Computed values

A two-dimensional crystal of monoclinic ZrV2Te6 (space group C2/m, no. 12) (2-layer-thick film) was studied in rVV10, where its vacuum work function equals 5.05 eV.
monoclinic Li2Mg3CdSc2Te8 (space group C2, no. 5) was studied in DFT-LDA, where its calculated VBM–CBM gap equals 1.84 eV.
Within vdW-DF2, a (0001) surface slab of NbCo3 (thickness ≈ 14 Å, Ir substituted for the outermost Co) is found to have a vacuum work function of 5.53 eV.
Within DFT (PBEsol), a (001) surface slab of NiCu (~8 Å slab cut parallel to {10-11} of the hexagonal parent structure, with Pt occupying the outermost Cu sites) (remark: doubtful: the cells may differ in a second way, such as a distortion that only some of them made, so their differences needn't come from the stated change) is found to have a vacuum work function of 5.62 eV.
orthorhombic CdPtSi (space group Pnma, no. 62) was studied in DFT (PBEsol), where its formation enthalpy equals -0.41 eV atom⁻¹.
The (110) surface of MgZrRhIn (space group F-43m) (9.3 Å film) was studied in sX-LDA (remark: doubtful), where its vacuum work function equals 3.89 eV.
A neutral Pt vacancy (13-fold site) in Ba3Pt7B2 (space group C2/m) (36-atom cell) was studied in r²SCAN+SOC, where its density of states N(E) averaged over approximately EF ± 0.4 eV equals 0.294 states/eV per atom.
Within MGGAC, rhombohedral Sn6B3O9BrCl2 (space group R3, no. 146) is found to have an electron effective mass m* of 0.90 mₑ.